{"formula": "4H-zinc monosulfide", "sg": "P63mc", "case": "+3.6% biaxial strain in (0001), no Poisson relaxation", "xc": "DFT-PBEsol", "energy relative to the unstrained structure [meV/atom]": 25.39, "average in-plane stress (σxx + σyy)/2 (tensile > 0) [GPa]": 5.815}
{"formula": "GeSi5N8", "sg": "I-4", "case": "uniaxial [110] strain of -3%, laterally clamped", "xc": "PET-MAD-S 1.6 (machine-learned potential)", "energy relative to the unstrained structure [meV/atom]": 14.11, "uniaxial stress σ (positive in tension) [GPa]": -15.62}
{"formula": "YTaAg3Ga3", "sg": "P-4m2", "case": "+1.5% biaxial strain in (110), no Poisson relaxation", "xc": "PET-OMAD-S (machine-learned potential)", "energy relative to the unstrained structure [meV/atom]": 5.332, "average in-plane stress (σxx + σyy)/2 (tensile > 0) [GPa]": 3.094}
{"formula": "rock-salt lead monoselenide", "case": "+0.5% biaxial strain parallel to (111)", "xc": "DFT (LDA)", "energy relative to the unstrained structure [meV/atom]": 0.285, "average in-plane stress (σxx + σyy)/2 (tensile > 0) [GPa]": 0.381}
{"formula": "Sn2GeSe3", "sg": "P-3m1", "case": "-1.5% biaxial strain in the (10-10) plane", "xc": "DFT-PBEsol", "energy relative to the unstrained structure [meV/atom]": 3.695, "average in-plane stress (σxx + σyy)/2 (tensile > 0) [GPa]": -1.562}
{"formula": "aluminium nitride", "sg": "F-43m", "case": "-0.8% biaxial strain parallel to (001)", "xc": "PET-OMAD-S+D3(BJ) (machine-learned potential)", "energy relative to the unstrained structure [meV/atom]": 1.136, "average in-plane stress (σxx + σyy)/2 (tensile > 0) [GPa]": -2.251}
{"formula": "TiTaAl4", "sg": "Imma", "case": "uniaxial [010] strain of +3%, laterally clamped", "xc": "MACE-MPA-0 (machine-learned potential)", "energy relative to the unstrained structure [meV/atom]": 7.948, "uniaxial stress σ (positive in tension) [GPa]": 5.173}
{"formula": "ScInGa2O6", "sg": "Cm", "case": "+3% biaxial strain in (001), no Poisson relaxation", "xc": "MACE-MPA-0 (machine-learned potential)", "energy relative to the unstrained structure [meV/atom]": 18.87, "average in-plane stress (σxx + σyy)/2 (tensile > 0) [GPa]": 7.755}
{"formula": "ε-TiH2", "sg": "I4/mmm", "case": "+0.8% biaxial strain in the (001) plane", "xc": "PET-OMAD-S (machine-learned potential)", "energy relative to the unstrained structure [meV/atom]": 0.173, "average in-plane stress (σxx + σyy)/2 (tensile > 0) [GPa]": 0.645}
{"formula": "Sb2SeTe2", "sg": "C2/m", "case": "+0.5% biaxial strain parallel to (001)", "xc": "PET-OMAD-S+D3(BJ) (machine-learned potential)", "energy relative to the unstrained structure [meV/atom]": 0.179, "average in-plane stress (σxx + σyy)/2 (tensile > 0) [GPa]": 0.199}
{"formula": "InGaN2", "sg": "P3m1", "case": "-1.5% [1-100] uniaxial strain", "xc": "DFT-PBE", "energy relative to the unstrained structure [meV/atom]": 1.849, "uniaxial stress σ (positive in tension) [GPa]": -2.775}
{"formula": "Ga2AlP3", "sg": "I-4m2", "case": "+2% biaxial strain in (110), no Poisson relaxation", "xc": "DFT-PBEsol", "energy relative to the unstrained structure [meV/atom]": 9.013, "average in-plane stress (σxx + σyy)/2 (tensile > 0) [GPa]": 3.565}